Computed values

formula & system & functional & remark & result \\
\hline
Ga$_2$O$_3$ (amorphous) & Ga atom (neighbours O at 1.80, 1.84 and 1.90 Å; nearest metal Ga at 2.61 Å; 3.78 Å from the defect) at an O vacancy holding one H (charge 0; as H on metal; the missing O was bonded to 3 Ga; nearest metals Ga at 1.7 Å, Ga at 1.8 Å, Ga at 2.4 Å, Ga at 3.0 Å and Ga at 3.2 Å) & r2SCAN & a learned potential made the glass; this form is never the stable one in HSE06 & spin-up minus spin-down s-electron count in the atomic PAW sphere 0.061 electrons; p component of the local spin magnetization in the PAW sphere 0.082 electrons; l = 2 spin population in the atom's PAW augmentation sphere 0.019 electrons \\
amorphous Ga-Zn oxide (Ga:Zn = 2:1) & Ga atom (neighbours O at 1.83, 1.88 and 1.90 Å; H at 1.84 Å; nearest metal Ga at 2.75 Å; 1.64 Å from the defect) at an O vacancy holding one H (charge 0; as H on metal; the missing O was bonded to 3 Ga; nearest metals Ga at 1.6 Å, Ga at 1.9 Å, Ga at 2.1 Å, Ga at 3.6 Å and Ga at 3.6 Å) & HSE06 on r2SCAN geometries & a learned potential made the glass; this form is never the stable one in HSE06 & spin-up minus spin-down s-electron count in the atomic PAW sphere 0.053 electrons; p component of the local spin magnetization in the PAW sphere 0.054 electrons; l = 2 spin population in the atom's PAW augmentation sphere 0.013 electrons \\
amorphous In-Zn oxide (In:Zn = 1:5) & O atom (neighbours Zn at 1.97 Å (which has 4 O), Zn at 1.97 Å (4 O), Zn at 1.98 Å (4 O), Zn at 2.02 Å (4 O); 2.38 Å from the defect) at interstitial H (charge 0; as H on metal; nearest metals Zn at 1.7 Å, Zn at 1.7 Å, Zn at 2.6 Å, Zn at 2.8 Å and Zn at 2.9 Å) & LAK on r2SCAN geometries & a learned potential made the glass; this form is never the stable one in HSE06 & spin-up minus spin-down s-electron count in the atomic PAW sphere 0.006 electrons; p component of the local spin magnetization in the PAW sphere 0.114 electrons \\
a-InGaZnO (In:Ga:Zn = 2:1:3) & In atom (neighbours O at 2.04, 2.09, 2.10, 2.14 and 2.56 Å; nearest metal In at 3.30 Å; 5.32 Å from the defect) at an O vacancy (charge +1; the missing O was bonded to 2 In and 2 Zn; nearest metals In at 1.9 Å, Zn at 2.1 Å, In at 2.4 Å, Zn at 2.5 Å and Zn at 3.5 Å) & LAK on r2SCAN geometries & a learned potential made the glass; this form is never the stable one in HSE06 & spin-up minus spin-down s-electron count in the atomic PAW sphere 0.001 electrons; p component of the local spin magnetization in the PAW sphere 0.002 electrons; l = 2 spin population in the atom's PAW augmentation sphere 0.002 electrons \\
amorphous Ga-Zn oxide (Ga:Zn = 1:5) & H atom (neighbours Zn at 1.68 Å (which has 3 O), Ga at 1.77 Å (3 O); nearest O at 2.54 and 2.74 Å) at an O vacancy holding one H (charge 0; as H on metal; the missing O was bonded to 1 Ga and 3 Zn; nearest metals Ga at 1.6 Å, Zn at 2.0 Å, Zn at 2.1 Å, Zn at 2.8 Å and Ga at 3.2 Å) & r2SCAN & a learned potential made the glass; this form is never the stable one in HSE06 & spin-up minus spin-down s-electron count in the atomic PAW sphere 0.055 electrons \\
amorphous In-Zn-O with In:Zn = 2:1 & H atom (neighbours Zn at 1.72 Å (which has 4 O), In at 2.30 Å (6 O); nearest O at 2.40 and 2.52 Å) with the most spin in its sphere at interstitial H (charge 0; as H on metal; nearest metals Zn at 1.7 Å, In at 2.3 Å, Zn at 2.4 Å, Zn at 2.6 Å and In at 3.2 Å) & r2SCAN & a learned potential made the glass; the structure isn't a minimum in HSE06; this form is never the stable one in HSE06 & spin-up minus spin-down s-electron count in the atomic PAW sphere 0.208 electrons \\
amorphous Ga-Zn-O with Ga:Zn = 1:2 & O atom (neighbours Zn at 1.90 Å (which has 3 O), Zn at 1.97 Å (4 O), Ga at 2.07 Å (4 O), Zn at 2.11 Å (4 O); 2.58 Å from the defect) at an O vacancy (charge +1; the missing O was bonded to 1 Ga and 3 Zn; nearest metals Ga at 2.0 Å, Zn at 2.1 Å, Zn at 2.3 Å, Zn at 2.4 Å and Zn at 3.5 Å) & HSE06 on r2SCAN geometries & a learned potential made the glass; this form is never the stable one in HSE06 & spin-up minus spin-down s-electron count in the atomic PAW sphere 0.011 electrons; p component of the local spin magnetization in the PAW sphere 0.045 electrons \\
a-InGaZnO$_4$ (cooling rate 3 K/ps) & In atom (neighbours O at 2.12, 2.12, 2.13, 2.19, 2.49 and 2.52 Å; nearest metal Zn at 3.00 Å; 4.62 Å from the defect) at an O vacancy (charge +1; the missing O was bonded to 2 In and 1 Ga; nearest metals In at 2.0 Å, Ga at 2.0 Å, In at 2.1 Å, Ga at 3.3 Å and Zn at 3.5 Å) & HSE06 on r2SCAN geometries & a learned potential made the glass; it may ionize in a larger cell; this form is never the stable one in HSE06 & spin-up minus spin-down s-electron count in the atomic PAW sphere 0.003 electrons; p component of the local spin magnetization in the PAW sphere 0.001 electrons; l = 2 spin population in the atom's PAW augmentation sphere 0.001 electrons \\
a-InGaZnO (In:Ga:Zn = 1:2:1) & Zn atom (neighbours O at 1.87, 1.91 and 2.01 Å; nearest metal Ga at 3.11 Å; 2.41 Å from the defect) at an O vacancy (charge +1; the missing O was bonded to 1 In, 2 Ga and 1 Zn; nearest metals Ga at 1.8 Å, In at 2.4 Å, Ga at 2.4 Å, Zn at 2.4 Å and Ga at 3.5 Å) & r2SCAN & a learned potential made the glass; this form is never the stable one in HSE06 & spin-up minus spin-down s-electron count in the atomic PAW sphere 0.003 electrons; p component of the local spin magnetization in the PAW sphere 0.006 electrons; l = 2 spin population in the atom's PAW augmentation sphere 0.006 electrons \\
amorphous In-Ga oxide (In:Ga = 1:1) & Ga atom (neighbours O at 1.82, 1.86, 1.92 and 1.93 Å; nearest metal Ga at 2.93 Å; 1.76 Å from the defect) at an O vacancy (charge +1; the missing O was bonded to 3 Ga; nearest metals Ga at 1.8 Å, Ga at 2.0 Å, Ga at 2.5 Å, In at 3.4 Å and Ga at 3.9 Å) & LAK on r2SCAN geometries & a learned potential made the glass; it may ionize in a larger cell; this form is never the stable one in HSE06 & spin-up minus spin-down s-electron count in the atomic PAW sphere 0.003 electrons; p component of the local spin magnetization in the PAW sphere 0.002 electrons; l = 2 spin population in the atom's PAW augmentation sphere 0.004 electrons \\
amorphous In-Zn oxide (In:Zn = 1:2) & O atom (neighbours Zn at 1.97 Å (which has 4 O), Zn at 2.14 Å (4 O), In at 2.25 Å (6 O), In at 2.34 Å (5 O), In at 2.62 Å (6 O); 2.53 Å from the defect) at interstitial H (charge 0; as H on metal; nearest metals Zn at 1.8 Å, Zn at 2.0 Å, In at 2.2 Å, Zn at 3.1 Å and Zn at 3.1 Å) & HSE06 on r2SCAN geometries & a learned potential made the glass; the structure isn't a minimum in HSE06; this form is never the stable one in HSE06 & spin-up minus spin-down s-electron count in the atomic PAW sphere 0.003 electrons; p component of the local spin magnetization in the PAW sphere 0.087 electrons \\
amorphous In2O3 & In atom (neighbours O at 2.08, 2.13, 2.16, 2.20 and 2.23 Å; nearest metal In at 3.08 Å; 4.96 Å from the defect) at an O vacancy holding one H (charge 0; as H on metal; the missing O was bonded to 3 In; nearest metals In at 2.1 Å, In at 2.5 Å, In at 2.5 Å, In at 3.3 Å and In at 3.6 Å) & LAK on r2SCAN geometries & a learned potential made the glass; it may ionize in a larger cell; this form is never the stable one in HSE06 & spin-up minus spin-down s-electron count in the atomic PAW sphere 0.003 electrons; p component of the local spin magnetization in the PAW sphere 0.002 electrons; l = 2 spin population in the atom's PAW augmentation sphere 0.001 electrons \\
amorphous Ga-Zn-O with Ga:Zn = 1:1 & O atom (neighbours Ga at 1.87 Å (which has 4 O), Zn at 1.99 Å (3 O), Ga at 2.10 Å (5 O), Zn at 2.18 Å (4 O); 3.2 Å from the defect) at an O vacancy (charge +1; the missing O was bonded to 1 Ga and 3 Zn; nearest metals Zn at 1.9 Å, Zn at 2.0 Å, Zn at 2.1 Å, Ga at 2.1 Å and Ga at 3.2 Å) & r2SCAN & a learned potential made the glass; this form is never the stable one in HSE06 & spin-up minus spin-down s-electron count in the atomic PAW sphere 0.005 electrons; p component of the local spin magnetization in the PAW sphere 0.037 electrons \\
a-InGaZnO (In:Ga:Zn = 3:1:1) & O atom (neighbours Ga at 1.88 Å (which has 4 O), In at 2.15 Å (3 O), In at 2.24 Å (5 O), In at 2.52 Å (6 O); 3.09 Å from the defect) at an O vacancy (charge +1; the missing O was bonded to 2 In and 1 Zn; nearest metals In at 1.5 Å, In at 2.5 Å, Zn at 2.7 Å, Ga at 3.2 Å and In at 3.5 Å) & LAK on r2SCAN geometries & a learned potential made the glass; this form is never the stable one in HSE06 & spin-up minus spin-down s-electron count in the atomic PAW sphere 0.005 electrons; p component of the local spin magnetization in the PAW sphere 0.058 electrons \\
a-InGaZnO (In:Ga:Zn = 1:3:6) & In atom (neighbours O at 2.13, 2.13, 2.15, 2.16, 2.23 and 2.27 Å; nearest metal Zn at 3.07 Å; 3.29 Å from the defect) at an O vacancy holding one H (charge 0; as H on metal; the missing O was bonded to 1 Ga and 3 Zn; nearest metals Ga at 1.8 Å, Zn at 2.0 Å, Zn at 2.0 Å, Zn at 2.6 Å and In at 3.3 Å) & r2SCAN & a learned potential made the glass; this form is never the stable one in HSE06 & spin-up minus spin-down s-electron count in the atomic PAW sphere 0.002 electrons; p component of the local spin magnetization in the PAW sphere 0.001 electrons; l = 2 spin population in the atom's PAW augmentation sphere 0.001 electrons \\
a-InGaZnO (In:Ga:Zn = 4:2:3) & Ga atom (neighbours O at 1.81, 1.86 and 1.92 Å; nearest metal In at 2.92 Å; 1.68 Å from the defect) with the most spin in its sphere at an O vacancy (charge +1; the missing O was bonded to 1 In, 1 Ga and 1 Zn; nearest metals Ga at 1.7 Å, Zn at 1.9 Å, In at 2.1 Å, In at 3.2 Å and Ga at 3.3 Å) & LAK on r2SCAN geometries & a learned potential made the glass; this form is never the stable one in HSE06 & spin-up minus spin-down s-electron count in the atomic PAW sphere 0.119 electrons; p component of the local spin magnetization in the PAW sphere 0.114 electrons; l = 2 spin population in the atom's PAW augmentation sphere 0.001 electrons \\